Computed values

Compound	Symmetry	System	Method	Remark	E_surf [J/m²]
Li2AgSn2 (001)	I4_1/amd	t_film = 5.0 Å	PBE+D3(BJ)	doubtful: it includes the strain energy of another functional's geometry	1.15